Ga3AlP2Sb2 (space group C2), substitutional tellurium impurity at the phosphorus site, on 1 of 8 sublattice sites; r2SCAN-L (remark: doubtful: it includes the strain energy of another functional's geometry); substitution energy 1.19 eV
Ba2CaYTe4 (space group P2/m), Ti substituting for Y, 1 in 4; PBEsol; substitution energy 2.45 eV
Sr2Ir3CuGe4 (space group C222), Si substituting for Ge (site 1 of 3), 1 in 12; PBEsol; substitution energy -0.47 eV
MnP-type tungsten monophosphide (space group Pnma), substitutional silver impurity at the tungsten site, on 1 of 16 sublattice sites; MACE-MPA-0 (machine-learned potential); substitution energy 2.16 eV
Ga3AlAs2Sb2 (space group C2), substitutional lead impurity at the gallium site (site 2 of 2), on 1 of 12 sublattice sites; HSE06 (remark: doubtful: it includes the strain energy of another functional's geometry); substitution energy 1.69 eV
MgCuSb (space group Cmc21), substitutional bismuth impurity at the antimony site, on 1 of 8 sublattice sites; HSE06; substitution energy 0.56 eV
Nb3MnSe6 (space group P6322), substitutional sulfur impurity at the selenium site, on 1 of 24 sublattice sites; PET-OMat-S (machine-learned potential); substitution energy -0.38 eV
Sc3IrO6 (space group R-3), Y substituting for Sc, 1 in 12; MACE-MPA-0+D3(BJ) (machine-learned potential); substitution energy 0.11 eV